Computed values

When Mg$_5$Pd$_2$AuIn$_2$ (P4/mbm) is calculated with r2SCAN meta-GGA, the states at the Fermi level per eV per atom of its element (Pd 4d) is 0.11, the states at the Fermi level per eV per atom of its element (Au 5d) is 0.044, the states at the Fermi level per eV per atom of its element (In 5s) is 0.12 and the states at the Fermi level per eV per atom of its element (In 5p) is 0.52.
We ran r2SCAN meta-GGA on La$_4$ScPd$_{15}$ (P4/mmm) and found that its states at the Fermi level per eV per atom of its element (La 5d) is 0.35, its states at the Fermi level per eV per atom of its element (La 4f) is 0.028, its states at the Fermi level per eV per atom of its element (Sc 3d) is 0.29 and its states at the Fermi level per eV per atom of its element (Pd 4d) is 0.066.
We ran r2SCAN meta-GGA on Mg$_2$Zn$_3$Ga$_2$ (C2/m) and found that its states at the Fermi level per eV per atom of its element (Zn 3d) is 0.008, its states at the Fermi level per eV per atom of its element (Ga 4s) is 0.062 and its states at the Fermi level per eV per atom of its element (Ga 4p) is 0.34.
We ran r2SCAN meta-GGA on LaMgCuGe$_2$ (I$\bar{4}$m2) and found that its states at the Fermi level per eV per atom of its element (La 5d) is 0.89, its states at the Fermi level per eV per atom of its element (La 4f) is 0.15, its states at the Fermi level per eV per atom of its element (Cu 3d) is 0.15, its states at the Fermi level per eV per atom of its element (Ge 4s) is 0.075 and its states at the Fermi level per eV per atom of its element (Ge 4p) is 0.34.